r2SCAN run on Ba3Sn2O7 (space group I4/mmm), In substituting for Sn, 1 in 4 finished: substitutional energy = 2.31 eV
PBEsol run on VCaO2 (space group C2/m) finished: calculated ε(lowest unoccupied) − ε(highest occupied) = 0.185 eV, calculated widest band gap in the vicinity of the Fermi level = 0.202 eV